Computed values

Q: What does DFT-PBEsol give for InNi2TiZrSb (Fdd2, no. 43)?
A: The mixing energy relative to Ti2Ni2InSb and Zr2Ni2InSb in the I-42d structure is 15.04 meV/atom.